DFT results

Within RPBE on r²SCAN+rVV10 geometries, (001)-oriented polar orthorhombic Hf0.5Zr0.5O2 (space group Pca2_1) between short-circuited oxygen-terminated RuO2(100) electrodes (8 cation planes thick, ordered alloy, rutile RuO2 strained to fit the film, abrupt single-domain model, polarization counted from cubic fluorite, with 1/2 O removed for each outermost cation at its top interface, polarized toward the top interface, polarity named as it started) (remark: not checked against measurements; the film didn't stay uniform, so its phase and any polarization are only the starting ones; the relaxation didn't fully converge; an electrode reconstructed; an energy is sensitive to spin; the reference film became distorted at an interface; includes any change in the interface's reconstruction) is found to have an uncorrected oxygen removal energy at the stoichiometric interface with respect to O2 at 0 K of 2.47 eV per O removed.

a shorted capacitor of polar (Pca21) HfO2 (001) between Ti-ended TiN(111) electrodes (8 cation planes thick, rock-salt TiN strained to fit the film, abrupt single-domain model, polarization counted from cubic fluorite, with 1/2 O removed for each outermost cation at its top interface, polarized away from the top interface) was studied in LDA on r²SCAN+rVV10 geometries (remark: not checked against measurements; includes any change in the interface's reconstruction), where its uncorrected oxygen removal energy at the stoichiometric interface with respect to O2 at 0 K equals 5.94 eV per O removed.

Within PBEsol on r²SCAN+rVV10 geometries, the W/o-ZrO2/W stack in short circuit ((001)-oriented Pca2_1 film, (110)-oriented metal) (8 cation planes thick, bcc W strained to fit the film, abrupt single-domain model, polarization counted from cubic fluorite, with 1 O removed for each outermost cation at its top interface, polarized away from the top interface) (remark: not checked against measurements; includes any change in the interface's reconstruction) is found to have an uncorrected oxygen removal energy at the stoichiometric interface with respect to O2 at 0 K of 4.20 eV per O removed.

Within RPBE on r²SCAN+rVV10 geometries, a shorted capacitor of polar (Pca21) Hf0.5Zr0.5O2 (001) between Si-ended CoSi2(001) electrodes (8 cation planes thick, ordered alloy, fluorite-type CoSi2 strained to fit the film, abrupt single-domain model, polarization counted from cubic fluorite, with 1/2 O removed for each outermost cation at its top interface, polarized toward the top interface) (remark: not checked against measurements; the electrode is strained by up to 5.1%; includes any change in the interface's reconstruction) is found to have an uncorrected oxygen removal energy at the stoichiometric interface with respect to O2 at 0 K of 3.89 eV per O removed.